Calculated properties

compound; symmetry; theory; absorption of a small sphere in water (400 to 700 nm) [μm²/μm³]; absorption of a small sphere in water (700 to 1350 nm) [μm²/μm³]
orthorhombic Bi₂Pt₃Sb; Cmcm; r2SCAN meta-GGA; 18; 3.0
MgTi2Ga2; P4/mbm; r2SCAN meta-GGA; 18; 4.6
orthorhombic Cr₂B; Pnma; r2SCAN meta-GGA; 9.5; 4.3
tetragonal AuPdCaGe₂; I-4m2; r2SCAN meta-GGA; 22; 8.0
IrPt5Zn6; P2/m; r2SCAN meta-GGA; 20; 5.5
orthorhombic Ga₂Ir₂Ba; Fddd; r2SCAN meta-GGA; 16; 5.4
Ba2MgPd3Sn4; P-4m2; r2SCAN meta-GGA; 30; 6.5
monoclinic Al₇Zn₂Rh₂; C2/m; r2SCAN meta-GGA; 10; 3.4